DFT results

1. YAuH2O4 (space group Pm): MACE-MPA-0 (machine-learned potential) (remark: doubtful: the cell and its end members may not have kept one structure) mixing enthalpy with respect to Pmn21 YHO2 and Pmn21 AuHO2 82.25 meV atom⁻¹